DFT results

* zinc-blende indium phosphide, at a pressure of 3 GPa: GW (G₀W₀@PBE) theoretical direct gap Eg,dir 1.463 eV; vs experiment: InP (zincblende, F-43m) at ambient pressure: band gap 1.29 eV (300 K)
* marshite (copper(I) iodide): GW (G₀W₀@PBE) theoretical direct gap Eg,dir 2.029 eV; vs experiment: band gap 2.95 eV (298 K)
* chernovite-(Y) (yttrium arsenate): PBEsol arithmetic mean of the Voigt and Reuss shear moduli 56.63 GPa, VRH Young's modulus 149.3 GPa, elastic modulus C11 240.4 GPa, elastic modulus C12 43.35 GPa, elastic modulus C13 93.33 GPa
* Pt5AlP (space group P4/mmm): PET-OMAD-S (machine-learned potential) V/N 14.7 Å3/atom